We ran r²SCAN on VMoPt4 (Pmmm) and found that its calculated E_gap is 0.0 eV. We ran GW (G0W0@r2SCAN) on Mg3HgZn2S6 (P1) (P1 atomic arrangement with 50% mixed pairs) and found that its calculated E_gap is 3.6 eV. When Ti3V2C3N2 (I4/mmm) is calculated with HSE06, the calculated E_gap is 0.0 eV. When C10H4F3NO2S (P2_1/c) (at 4 GPa) is calculated with optB88-vdW, the calculated E_gap is 2.6 eV. We ran HISS on Au8InSn2 (C2/m) (-2.25% biaxial strain in the (001) plane, other dimensions held) and found that its calculated E_gap is 0.0 eV. We ran HSE06 on La8Cu2Ag (C2/m) and found that its calculated E_gap is 0.0 eV. We ran HSE06+D3(BJ) on Sc2S2Se (R3m) and found that its calculated E_gap is 2.0 eV. We ran r²SCAN on Y2PdMn3Sn4 (P-4m2) (using the Y2PdMn3Ga4 cell parameters) and found that its calculated E_gap is 0.0 eV. When CoSeS (Pmn2_1) (magnetic ordering: ferromagnetic) is calculated with optPBE-vdW, the calculated E_gap is 0.0 eV. We ran mBJ+SOC on TlHgF3 (Pm-3m) and found that its calculated E_gap is 3.2 eV. When CrMoAs2 (Pmc21) (at 12 GPa) is calculated with HSE12s, the calculated E_gap is 0.0 eV. We ran HSEsol on Ga3AlSe2S2 (P3m1) (ε_[1-100] = +2.4%, uniaxial) and found that its calculated E_gap is 1.9 eV. We ran r²SCAN on C6H22Br4N2Sn (P-1) and found that its calculated E_gap is 4.5 eV. We ran PBE0-1/3 on TiSn3S8 (P3m1) (ε_[1-100] = +1%, uniaxial) and found that its calculated E_gap is 2.7 eV. We ran v2-sregTM on CmPd3 (Pm-3m) and found that its calculated E_gap is 0.0 eV. We ran LDA on NbWGe2Si2 (C2/m) (at 2.5 GPa) and found that its calculated E_gap is 0.0 eV. We ran r²SCAN on Ca3Ag2Al (P4/mmm) and found that its calculated E_gap is 0.0 eV. When CS2 (P4_2/mnm) (at 0.5 GPa) is calculated with TASK, the calculated E_gap is 3.5 eV. In the lab, ZnSnO3 (R3c) shows a band gap of 3.4 eV. We ran r²SCAN on LiNbO3-type ZnSnO3 (R3c) and found that its calculated E_gap is 2.1 eV. When C2H8N6NiS2 (P2_1/c) (at 2 GPa) is calculated with r2SCAN+rVV10, the calculated E_gap is 1.8 eV. When Cu4ZnCdGe2S2Se6 (Cm) is calculated with HSE06, the calculated E_gap is 1.1 eV. When SrZrSe3 (Pnma) (ε_[001] = -1%, uniaxial) is calculated with SG4 (remark: doubtful: the gap is so narrow that the bands may be crossed or inverted), the calculated E_gap is 0.1 eV. When CeNi2P2 (I4/mmm) ((100) biaxial strain, ε = -1.6%) is calculated with HSE06, the calculated E_gap is 0.0 eV. We ran PBEsol on Ti2V2SiGe (I4mm) (using the Hf2V2SiGe cell parameters) and found that its calculated E_gap is 0.0 eV. When WMo15 (Pm-3m) is calculated with PBEsol, the calculated E_gap is 0.0 eV. When Y2ScZn6Al6 (Fmmm) (+2.4% axial strain along [001] at fixed cross-section) is calculated with HSE06, the calculated E_gap is 0.0 eV. When In2Al6As7P (P3m1) is calculated with r²SCAN, the calculated E_gap is 1.4 eV. When CsKTl2Se4 (I4) is calculated with mTASK, the calculated E_gap is 2.0 eV. We ran r2SCAN-L on LaYLiAl (P4mm) and found that its calculated E_gap is 0.0 eV. When unstrained SnTe (phase not stated) is measured, the band gap is 0.3 eV (4.2 K, direct, band order inverted at L). We ran HSE06 on SnTe (Pnma) ((100) biaxial strain, ε = +0.8%) and found that its calculated E_gap is 0.7 eV. We ran r2SCAN+SOC on SnHfMoS6 (P3m1) (at 6 GPa) and found that its calculated E_gap is 0.0 eV. When Cd3Be2STe4 (Cm) (+1.5% shear strain between [010] and [100]) is calculated with HISS, the calculated E_gap is 2.3 eV.